We ran GW (G0W0@r²SCAN) on F6LiSb (R-3) and found that its calculated smallest valence-to-conduction band separation at the same k-point is 10.60 eV, its quasi-particle pole strength at the valence band top is 0.81, its renormalisation factor Z at the conduction-band minimum is 0.87, its calculated Eg^SOC is 10.60 eV and its calculated direct band gap with SOC is 10.60 eV.